crystal & space group & system & method & remark & result \\
\hline
β-trisilicon tetranitride & - & Ta dopant on a Si site, defect charge of -1 & DFT (r2SCAN) & such values missed their lab check; the ground state's spin is unsure & initial-state N 1s core-level binding-energy shift relative to the perfect crystal, averaged over 2 atoms 1.9 Å from the defect center -1.28 eV; N 1s E$_{B}$(defective) − E$_{B}$(pristine) in the initial-state picture for an atom 2.0 Å from the defect centre -0.79 eV; N 1s E$_{B}$(defective) − E$_{B}$(pristine) in the initial-state picture for an atom 2.1 Å from the defect centre -0.70 eV; N 1s E$_{B}$(defective) − E$_{B}$(pristine) in the initial-state picture for an atom 2.7 Å from the defect centre 0.23 eV; initial-state Si 2p core-level binding-energy shift relative to the perfect crystal, averaged over 2 atoms 2.7 Å from the defect center -0.96 eV; Si 2p E$_{B}$(defective) − E$_{B}$(pristine) in the initial-state picture for an atom 2.9 Å from the defect centre -0.52 eV \\
wurtzite GaN & P63mc & Sc on Ga's site next to interstitial F, charge -1 & DFT (r2SCAN) & such values missed their lab check & N 1s E$_{B}$(defective) − E$_{B}$(pristine) in the initial-state picture for an atom 2.0 Å from the defect centre -1.06 eV; initial-state N 1s core-level binding-energy shift relative to the perfect crystal, averaged over 2 atoms 2.1 Å from the defect center -1.19 eV; initial-state N 1s BE shift vs. pristine bulk (one atom at 3.0 Å from the defect center, lower-valued of 2 distinct environments there) -0.75 eV; nitrogen 1s initial-state chemical shift in binding energy, referenced to the perfect lattice and averaged over the 2 atoms in the higher-valued of 2 distinct sets lying 3.0 Å from the centre of the defect -0.69 eV; N 1s E$_{B}$(defective) − E$_{B}$(pristine) in the initial-state picture for an atom 3.1 Å from the defect centre -0.87 eV; N 1s E$_{B}$(defective) − E$_{B}$(pristine) in the initial-state picture for an atom 3.7 Å from the defect centre -0.21 eV \\
w-aluminium nitride & - & complex formed by a Li dopant on an Al site and a Si dopant on an Al site, defect charge of -1 & DFT (r2SCAN) & such values missed their lab check & N 1s E$_{B}$(defective) − E$_{B}$(pristine) in the initial-state picture for an atom 1.1 Å from the defect centre -0.75 eV; initial-state N 1s BE shift vs. pristine bulk (one atom at 2.4 Å from the defect center, lower-valued of 2 distinct environments there) 0.28 eV; N 1s BE shift vs. defect-free bulk in the initial-state approximation (single atom 2.4 Å from the defect centre, higher-valued of 2 environments at this distance) 0.34 eV; N 1s E$_{B}$(defective) − E$_{B}$(pristine) in the initial-state picture for an atom 2.5 Å from the defect centre -1.67 eV; N 1s E$_{B}$(defective) − E$_{B}$(pristine) in the initial-state picture for an atom 2.6 Å from the defect centre -1.54 eV; N 1s E$_{B}$(defective) − E$_{B}$(pristine) in the initial-state picture for an atom 3.2 Å from the defect centre 0.33 eV \\
hexagonal boron nitride & - & complex formed by a C dopant on a B site and interstitial H, 0 charge state, lattice parameters fixed at experimental values & DFT (r2SCAN) & such values missed their lab check & initial-state N 1s core-level binding-energy shift relative to the perfect crystal, averaged over 3 atoms 1.7 Å from the defect center 0.53 eV; N 1s E$_{B}$(defective) − E$_{B}$(pristine) in the initial-state picture for an atom 2.7 Å from the defect centre 0.08 eV; N 1s E$_{B}$(defective) − E$_{B}$(pristine) in the initial-state picture for an atom 3.0 Å from the defect centre -0.01 eV; N 1s E$_{B}$(defective) − E$_{B}$(pristine) in the initial-state picture for an atom 4.2 Å from the defect centre -0.10 eV \\